First-principles data

- SiO on δ-Ni2Si(100), Ni-terminated, in the b < a < c axis setting: optB88-vdW//rev-vdW-DF2 (remark: the same calculation in rev-vdW-DF2 missed its lab check on binding energies) free energy of adsorption with harmonic vibrational contributions at 200 °C and 10 Pa -1.10 eV, free energy of adsorption with harmonic vibrational contributions at 300 °C and 10 Pa -0.85 eV, free energy of adsorption with harmonic vibrational contributions at 400 °C and 10 Pa -0.61 eV
- SiH2Br2(ads) on hex. MoSi2(10-11) (Si-term.): r2SCAN+rVV10//rev-vdW-DF2 (remark: the same calculation in rev-vdW-DF2 missed its lab check on binding energies) free energy of adsorption with harmonic vibrational contributions at 200 °C and 10 Pa 0.74 eV, free energy of adsorption with harmonic vibrational contributions at 300 °C and 10 Pa 0.99 eV, free energy of adsorption with harmonic vibrational contributions at 400 °C and 10 Pa 1.22 eV
- AlHCl2 adsorbed on the Rh(111) surface: rev-vdW-DF2 (remark: this method missed its lab check on binding energies) free energy of adsorption with harmonic vibrational contributions at 200 °C and 10 Pa -1.61 eV, free energy of adsorption with harmonic vibrational contributions at 300 °C and 10 Pa -1.36 eV, free energy of adsorption with harmonic vibrational contributions at 400 °C and 10 Pa -1.11 eV
- ScCp3 adsorbed on Sc/Si-terminated ScSi(010) (axes c < a < b): rev-vdW-DF2 (remark: this method missed its lab check on binding energies) free energy of adsorption with harmonic vibrational contributions at 200 °C and 10 Pa -0.27 eV, free energy of adsorption with harmonic vibrational contributions at 300 °C and 10 Pa 0.01 eV, free energy of adsorption with harmonic vibrational contributions at 400 °C and 10 Pa 0.28 eV
- CH3NH2 adsorbed on Cu(111): optB88-vdW//rev-vdW-DF2 (remark: the same calculation in rev-vdW-DF2 missed its lab check on binding energies) free energy of adsorption with harmonic vibrational contributions at 200 °C and 10 Pa 0.36 eV, free energy of adsorption with harmonic vibrational contributions at 300 °C and 10 Pa 0.60 eV, free energy of adsorption with harmonic vibrational contributions at 400 °C and 10 Pa 0.83 eV
- N2 adsorbed on Ir(111): rev-vdW-DF2 (remark: this method missed its lab check on binding energies) free energy of adsorption with harmonic vibrational contributions at 200 °C and 10 Pa 0.50 eV, free energy of adsorption with harmonic vibrational contributions at 300 °C and 10 Pa 0.73 eV, free energy of adsorption with harmonic vibrational contributions at 400 °C and 10 Pa 0.95 eV
- SiH2I2 adsorbed on CoSi2(110) exposing both Co and Si atoms: r2SCAN+rVV10//rev-vdW-DF2 (remark: the same calculation in rev-vdW-DF2 missed its lab check on binding energies) free energy of adsorption with harmonic vibrational contributions at 200 °C and 10 Pa 0.25 eV, free energy of adsorption with harmonic vibrational contributions at 300 °C and 10 Pa 0.51 eV, free energy of adsorption with harmonic vibrational contributions at 400 °C and 10 Pa 0.77 eV
- adsorbed SiH3N(CH3)2 on Si–Ti-terminated C54-TiSi2(131) (lattice constants ordered a < b < c): RPBE//rev-vdW-DF2 (remark: the same calculation in rev-vdW-DF2 missed its lab check on binding energies; some starts fell apart, so it may be short-lived) free energy of adsorption with harmonic vibrational contributions at 200 °C and 10 Pa 0.76 eV, free energy of adsorption with harmonic vibrational contributions at 300 °C and 10 Pa 1.04 eV, free energy of adsorption with harmonic vibrational contributions at 400 °C and 10 Pa 1.32 eV
- Al(CH3)2Cl adsorbed on Mo(110): optB88-vdW//rev-vdW-DF2 (remark: the same calculation in rev-vdW-DF2 missed its lab check on binding energies; some starts fell apart, so it may be short-lived) free energy of adsorption with harmonic vibrational contributions at 200 °C and 10 Pa -0.57 eV, free energy of adsorption with harmonic vibrational contributions at 300 °C and 10 Pa -0.28 eV, free energy of adsorption with harmonic vibrational contributions at 400 °C and 10 Pa 0.00 eV
- Ru(tmm)(CO)3 adsorbed on Ru(10-11), tmm: trimethylenemethane: r2SCAN+rVV10//rev-vdW-DF2 (remark: the same calculation in rev-vdW-DF2 missed its lab check on binding energies) free energy of adsorption with harmonic vibrational contributions at 200 °C and 10 Pa -3.57 eV, free energy of adsorption with harmonic vibrational contributions at 300 °C and 10 Pa -3.26 eV, free energy of adsorption with harmonic vibrational contributions at 400 °C and 10 Pa -2.95 eV
- CH3CH(CH3)NCHCH3 adsorbed on NiSi(111) exposing both Ni and Si atoms: rev-vdW-DF2 (remark: this method missed its lab check on binding energies) free energy of adsorption with harmonic vibrational contributions at 200 °C and 10 Pa -0.67 eV, free energy of adsorption with harmonic vibrational contributions at 300 °C and 10 Pa -0.37 eV, free energy of adsorption with harmonic vibrational contributions at 400 °C and 10 Pa -0.06 eV
- WOI4 on Si-terminated tetragonal WSi2(112): optB88-vdW//rev-vdW-DF2 (remark: the same calculation in rev-vdW-DF2 missed its lab check on binding energies; the surface itself rearranges; some starts fell apart, so it may be short-lived) free energy of adsorption with harmonic vibrational contributions at 200 °C and 10 Pa -2.17 eV, free energy of adsorption with harmonic vibrational contributions at 300 °C and 10 Pa -1.88 eV, free energy of adsorption with harmonic vibrational contributions at 400 °C and 10 Pa -1.59 eV
- AlCl2I adsorbed on Al-terminated θ-CuAl2(001): r2SCAN+rVV10//rev-vdW-DF2 (remark: the same calculation in rev-vdW-DF2 missed its lab check on binding energies) free energy of adsorption with harmonic vibrational contributions at 200 °C and 10 Pa -0.65 eV, free energy of adsorption with harmonic vibrational contributions at 300 °C and 10 Pa -0.39 eV, free energy of adsorption with harmonic vibrational contributions at 400 °C and 10 Pa -0.13 eV
- adsorbed AlH2(N(CH3)2) on NiAl(110) with Al/Ni termination: optB88-vdW//rev-vdW-DF2 (remark: the same calculation in rev-vdW-DF2 missed its lab check on binding energies) free energy of adsorption with harmonic vibrational contributions at 200 °C and 10 Pa -0.95 eV, free energy of adsorption with harmonic vibrational contributions at 300 °C and 10 Pa -0.67 eV, free energy of adsorption with harmonic vibrational contributions at 400 °C and 10 Pa -0.40 eV
- AlH2Cl adsorbed on Al-terminated Al3Ti(110): r2SCAN+rVV10//rev-vdW-DF2 (remark: the same calculation in rev-vdW-DF2 missed its lab check on binding energies) free energy of adsorption with harmonic vibrational contributions at 200 °C and 10 Pa -0.85 eV, free energy of adsorption with harmonic vibrational contributions at 300 °C and 10 Pa -0.59 eV, free energy of adsorption with harmonic vibrational contributions at 400 °C and 10 Pa -0.34 eV
- AlHI2 adsorbed on Al3Sc(111) exposing both Al and Sc atoms: optB88-vdW//rev-vdW-DF2 (remark: the same calculation in rev-vdW-DF2 missed its lab check on binding energies; some starts fell apart, so it may be short-lived) free energy of adsorption with harmonic vibrational contributions at 200 °C and 10 Pa -0.93 eV, free energy of adsorption with harmonic vibrational contributions at 300 °C and 10 Pa -0.67 eV, free energy of adsorption with harmonic vibrational contributions at 400 °C and 10 Pa -0.42 eV
- CoAl(110) slab with Al/Co termination carrying adsorbed Al(N(CH3)2)F2: optB88-vdW//rev-vdW-DF2 (remark: the same calculation in rev-vdW-DF2 missed its lab check on binding energies) free energy of adsorption with harmonic vibrational contributions at 200 °C and 10 Pa -0.89 eV, free energy of adsorption with harmonic vibrational contributions at 300 °C and 10 Pa -0.60 eV, free energy of adsorption with harmonic vibrational contributions at 400 °C and 10 Pa -0.32 eV
- CpH adsorbed on Al-terminated γ-TiAl(110): r2SCAN+rVV10//rev-vdW-DF2 (remark: the same calculation in rev-vdW-DF2 missed its lab check on binding energies; the slab's lower magnetic state isn't used) free energy of adsorption with harmonic vibrational contributions at 200 °C and 10 Pa 0.59 eV, free energy of adsorption with harmonic vibrational contributions at 300 °C and 10 Pa 0.85 eV, free energy of adsorption with harmonic vibrational contributions at 400 °C and 10 Pa 1.10 eV
- c-C5H6/HfN(100) (Hf/N-terminated): optB88-vdW//rev-vdW-DF2 (remark: the same calculation in rev-vdW-DF2 missed its lab check on binding energies; the program warned about an electronic state) free energy of adsorption with harmonic vibrational contributions at 200 °C and 10 Pa -0.61 eV, free energy of adsorption with harmonic vibrational contributions at 300 °C and 10 Pa -0.33 eV, free energy of adsorption with harmonic vibrational contributions at 400 °C and 10 Pa -0.06 eV
- SiHI3 adsorbed on Si-terminated Mo5Si3(110): optB88-vdW//rev-vdW-DF2 (remark: the same calculation in rev-vdW-DF2 missed its lab check on binding energies) free energy of adsorption with harmonic vibrational contributions at 200 °C and 10 Pa 0.42 eV, free energy of adsorption with harmonic vibrational contributions at 300 °C and 10 Pa 0.69 eV, free energy of adsorption with harmonic vibrational contributions at 400 °C and 10 Pa 0.96 eV
- HI adsorbed on the W(110) surface: r2SCAN+rVV10//rev-vdW-DF2 (remark: the same calculation in rev-vdW-DF2 missed its lab check on binding energies) free energy of adsorption with harmonic vibrational contributions at 200 °C and 10 Pa 0.10 eV, free energy of adsorption with harmonic vibrational contributions at 300 °C and 10 Pa 0.33 eV, free energy of adsorption with harmonic vibrational contributions at 400 °C and 10 Pa 0.55 eV
- SiI2* on Si-terminated TaSi2(10-12): RPBE//rev-vdW-DF2 (remark: the same calculation in rev-vdW-DF2 missed its lab check on binding energies; some starts fell apart, so it may be short-lived) free energy of adsorption with harmonic vibrational contributions at 200 °C and 10 Pa 0.01 eV, free energy of adsorption with harmonic vibrational contributions at 300 °C and 10 Pa 0.28 eV, free energy of adsorption with harmonic vibrational contributions at 400 °C and 10 Pa 0.55 eV
- Al(C2H5)2(EtCp) adsorbed on Al-terminated RuAl(100): optB88-vdW//rev-vdW-DF2 (remark: the same calculation in rev-vdW-DF2 missed its lab check on binding energies) free energy of adsorption with harmonic vibrational contributions at 200 °C and 10 Pa -0.31 eV, free energy of adsorption with harmonic vibrational contributions at 300 °C and 10 Pa 0.02 eV, free energy of adsorption with harmonic vibrational contributions at 400 °C and 10 Pa 0.35 eV
- CH3NH2 adsorbed on IrAl(110) exposing both Al and Ir atoms: r2SCAN+rVV10//rev-vdW-DF2 (remark: the same calculation in rev-vdW-DF2 missed its lab check on binding energies) free energy of adsorption with harmonic vibrational contributions at 200 °C and 10 Pa -0.03 eV, free energy of adsorption with harmonic vibrational contributions at 300 °C and 10 Pa 0.22 eV, free energy of adsorption with harmonic vibrational contributions at 400 °C and 10 Pa 0.47 eV